Computed values

When TiNbTe₄ in C2/m is calculated with r2SCAN+rVV10, the density of states at the Fermi energy is 0.57 per eV per atom.